Q: What does ωB97M-V/C-PCM//B3LYP-D4 give for the Si(SiH₃)₂F-H cluster (silicon model) with its Si-H bond oxidized by H₂O₂ and HCl in aqueous solution (3 extra waters included explicitly, relative to the preassociated etchant at 1 M, multistep oxidation path) (remark: this method missed its lab check)?
A: The Gibbs free energy of the reactant complex relative to the separated reactants at 25 °C is 17.4 kJ mol⁻¹, the ΔG(separated reactants → intermediate adduct) at 25 °C is 76.8 kJ mol⁻¹, the ΔG‡ of TS2 measured from the separated reactants at 25 °C (H–O formation with Si–H and O–O scission) is 122.9 kJ mol⁻¹ and the G_rel of the product complex (25 °C, reference: infinitely separated reactants) is -429.3 kJ mol⁻¹.